crystal  case  method  remark  result
clean TiN(100) surface  MoCl5 adsorbed on a full inhibitor layer of benzotriazole (bound by benzotriazole → C6H4N3* + ½ H2; 5.0 per nm²), less one molecule per cell,, 10 Pa gas pressure, 1.78 nm² cell  transition-state theory on r2SCAN+rVV10  not checked against measurements; it binds more strongly between the inhibitors; its electronic state is in doubt; the adsorbed precursor is ionized, so this holds only at about one per cell; with estimated vibrations  lg θeq for molecular adsorption at 400 °C, with no reactions considered -5.1
methylated a-SiO2 slab modeling SiOCH, bearing 2.8 Si-CH3 groups and 1.4 OH groups per nm²  benzotriazole adsorbed, 10 Pa gas pressure, 1.45 nm² cell  transition-state theory on optB88-vdW//r2SCAN+rVV10  not checked against measurements; one patch of a glass that a learned potential made; the slab may have a lower form  lg θeq for molecular adsorption at 250 °C, with no reactions considered -4.2
a-Al2O3 with a surface OH coverage of 7.2 per nm²  MoCl5 adsorbed on a full inhibitor layer of methanesulfonic acid (bound by MeSO3H + OH* → CH3SO3* + H2O; 3.6 per nm²), less one molecule per cell,, 10 Pa gas pressure, 1.11 nm² cell  transition-state theory on HSE06-D3(BJ)//r2SCAN+rVV10  not checked against measurements; one patch of a glass that a learned potential made; the adsorbed precursor has a lower state, perhaps behind a barrier; the slab has a lower form; with estimated vibrations  lg θeq for molecular adsorption at 400 °C, with no reactions considered -4.8
amorphous Si3N4, surface groups: 4.3 NH2/nm² + 4.3 NH/nm²  tetrakis(dimethylamido)hafnium adsorbed on a full inhibitor layer of acetic acid (bound by AcOH + NH2* → C2H3O2* + NH3; 4.3 per nm²), 10 Pa gas pressure, 1.16 nm² cell  transition-state theory on optB88-vdW//r2SCAN+rVV10  not checked against measurements; one patch of a glass that a learned potential made; the slab has a lower form; with estimated vibrations  lg θeq for molecular adsorption at 250 °C, with no reactions considered -5.6
bare ruthenium(0001)  RuO4 adsorbed on a full inhibitor layer of 2,2,6,6-tetramethyl-3,5-heptanedione (enol) (bound by Hthd → C11H19O2* + ½ H2; 1.9 per nm²), 10 Pa gas pressure, 1.57 nm² cell  transition-state theory on rev-vdW-DF2//r2SCAN+rVV10  not checked against measurements; the adsorbed precursor is ionized, so this holds only at about one per cell; with estimated vibrations  lg θeq for molecular adsorption at 250 °C, with no reactions considered -3.8
bare tungsten(110)  tris(dimethylamino)silane adsorbed, 10 Pa gas pressure, 1.13 nm² cell  transition-state theory on optB88-vdW//r2SCAN+rVV10  not checked against measurements  lg θeq for molecular adsorption at 250 °C, with no reactions considered -0.6
a-TiO2 with a surface OH coverage of 4.1 per nm²  MoO2Cl2 adsorbed on a full inhibitor layer of bis(dimethylamino)dimethylsilane (bound by SiMe2(NMe2)2 + H* → SiC4H12N* + C2H7N; 2.0 per nm²), less one molecule per cell,, 10 Pa gas pressure, 1.46 nm² cell  transition-state theory on r2SCAN+rVV10  not checked against measurements; one patch of a glass that a learned potential made; with estimated vibrations  lg θeq for molecular adsorption at 400 °C, with no reactions considered -5.3
a-HfO2 with a surface OH coverage of 6.7 per nm²  (cyclopentadienyl)tris(dimethylamido)hafnium adsorbed on a full inhibitor layer of acetylacetone (enol) (bound by Hacac + OH* → C5H7O2* + H2O; 3.3 per nm²), 10 Pa gas pressure, 1.19 nm² cell  transition-state theory on r2SCAN+rVV10  not checked against measurements; one patch of a glass that a learned potential made; with estimated vibrations  lg θeq for molecular adsorption at 250 °C, with no reactions considered -9.0
bare copper(111)  (cyclopentadienyl)tris(dimethylamido)hafnium adsorbed on a full inhibitor layer of pyrrole (bound by pyrrole → C4H4N* + ½ H2; 4.0 per nm²), less one molecule per cell,, 10 Pa gas pressure, 1.48 nm² cell  transition-state theory on optB88-vdW//r2SCAN+rVV10  not checked against measurements; with estimated vibrations  lg θeq for molecular adsorption at 250 °C, with no reactions considered -3.6
bare platinum(111)  tetrakis(dimethylamido)hafnium adsorbed on a full inhibitor layer of trimethoxy(propyl)silane (bound by Si(nPr)(OMe)3 → SiC6H15O3* + ½ H2; 1.8 per nm²), 10 Pa gas pressure, 1.67 nm² cell  transition-state theory on optB88-vdW//r2SCAN+rVV10  not checked against measurements; with estimated vibrations  lg θeq for molecular adsorption at 250 °C, with no reactions considered -8.6
bare molybdenum(110)  Mo(CO)6 adsorbed on a full inhibitor layer of pyrrole (bound by pyrrole → C4H4N* + ½ H2; 4.6 per nm²), 10 Pa gas pressure, 1.54 nm² cell  transition-state theory on rev-vdW-DF2//r2SCAN+rVV10  not checked against measurements; with estimated vibrations  lg θeq for molecular adsorption at 250 °C, with no reactions considered -8.7
bare Co(0001)  bis(cyclopentadienyl)cobalt adsorbed on a full inhibitor layer of acetylacetone (enol) (bound by Hacac → C5H7O2* + ½ H2; 2.7 per nm²), 1.47 nm² cell, gas at 10 Pa  transition-state theory on rev-vdW-DF2//r2SCAN+rVV10  not checked against measurements; with estimated vibrations  lg θeq for molecular adsorption at 250 °C, with no reactions considered -7.7
amorphous WO3 with 4.1 OH per nm² (a model of tungsten's native oxide)  MoCl5 adsorbed on a full inhibitor layer of butylphosphonic acid (bound by BuPO3H2 + OH* → PC4H10O3* + H2O; 1.4 per nm²), less one molecule per cell,, 1.46 nm² cell, gas at 10 Pa  transition-state theory on optB88-vdW//r2SCAN+rVV10  not checked against measurements; one patch of a glass that a learned potential made; with estimated vibrations  lg θeq for molecular adsorption at 400 °C, with no reactions considered -6.3
a-Ta2O5 with a surface OH coverage of 4.7 per nm²  HfCl4 adsorbed on a full inhibitor layer of acetylacetone (enol) (bound by Hacac + OH* → C5H7O2* + H2O; 3.1 per nm²), less one molecule per cell,, 10 Pa gas pressure, 1.27 nm² cell  transition-state theory on rev-vdW-DF2//r2SCAN+rVV10  not checked against measurements; one patch of a glass that a learned potential made; the slab has a lower form; with estimated vibrations  lg θeq for molecular adsorption at 250 °C, with no reactions considered 0.0